r²SCAN+rVV10 predicts that perovskite SrHfO3 with 1 Hf vacancy and 2 O vacancies in 8 formula units (lowest arrangement found, stress-free, space group P1, pseudocubic axes a ≤ b ≤ c) (remark: this method missed its lab check) has a soft-mode frequency along c of 246 cm-1 and a soft-mode share of the ionic permittivity along c of 0.14.